According to r2SCAN, Sc3Ni2PdSn3 (P-62m, #189) has an E_f of -0.7 eV per atom. At the r2SCAN level, Ba5Zn2(BO3)4F2 (C2/c, #15) shows an E_f of -2.9 eV per atom. At the r2SCAN level, TiRhPtCu (F-43m) shows an E_f of -0.7 eV per atom. According to r2SCAN+rVV10, PdAu2Bi2Sb2 (C2/m, #12) has an E_f of -0.1 eV per atom. At the r2SCAN level, Ac(CN2)Br (P21/m) shows an E_f of -1.4 eV per atom. At the r2SCAN level, TlAlO2 (R32) shows an E_f of -2.3 eV per atom. According to r2SCAN+rVV10, ordered AlSeI0.5Cl0.5 (Cm, #8) has an E_f of -1.1 eV per atom. At the r2SCAN level, La2Pt4ZnAl3 (P-4m2) shows an E_f of -1.1 eV per atom. At the r2SCAN+rVV10 level, BaGa2I6 (R3, #146) shows an E_f of -1.0 eV per atom. According to r2SCAN+U, MnSnTeO6 (P-31c, #163) has an E_f of -1.6 eV per atom. At the r2SCAN level, Cu4Au4Sn (I4/m, #87) shows an E_f of 0.0 eV per atom. According to r2SCAN, Ti11PdP8 (Pbam, #55) has an E_f of -1.2 eV per atom. At the r2SCAN level, B19′ ZrCu martensite shows an E_f of -0.1 eV per atom. At the r2SCAN level, La2Si3 (P-1, #2) shows an E_f of -0.7 eV per atom. According to r2SCAN+rVV10, Cs8Sb2Se (Immm, #71) has an E_f of -0.8 eV per atom. According to r2SCAN, Ni2Pt3 (R-3m, #166) has an E_f of -0.1 eV per atom. At the r2SCAN level, SrY2Zn3 (P4/mmm, #123) shows an E_f of -0.3 eV per atom. According to r2SCAN+rVV10, Rb2CaUSe4 (P2/m, #10) has an E_f of -1.8 eV per atom. At the r2SCAN level, NbVCo2Ge2 (Pm, #6) shows an E_f of -0.4 eV per atom. According to r2SCAN+rVV10, C8H18N2NiO6 (P21, #4) has an E_f of -0.6 eV per atom. According to r2SCAN+rVV10, ordered Na0.5Li0.5AgI2 (I-4, #82) has an E_f of -0.8 eV per atom. At the r2SCAN level, Y2Mg3In3 (Pmmm) shows an E_f of -0.4 eV per atom. At the r2SCAN level, Ti2Co (Fd-3m) shows an E_f of -0.2 eV per atom. According to r2SCAN+rVV10, C12H18 (P-1) has an E_f of -0.1 eV per atom. According to r2SCAN, MgPt2Al2 (Pmmn, #59) has an E_f of -0.9 eV per atom. At the r2SCAN level, BaZnSn4 (Cmcm, #63) shows an E_f of -0.3 eV per atom. At the r2SCAN level, Ta2Ru5B2P (P4/mbm, #127) shows an E_f of -0.6 eV per atom. According to r2SCAN, Ba3Pt8Ag (R3m, #160) has an E_f of -0.7 eV per atom. At the r2SCAN+rVV10 level, Tl3IBr2 (Immm, #71) shows an E_f of -0.8 eV per atom. At the r2SCAN+rVV10 level, K10Po4Se (I4/m, #87) shows an E_f of -1.1 eV per atom. According to r2SCAN+rVV10, K3Pm2DyS6 (C2/m, #12) has an E_f of -2.2 eV per atom. According to r2SCAN+rVV10, Ag3(AsF6)F2 (C222) has an E_f of -1.7 eV per atom.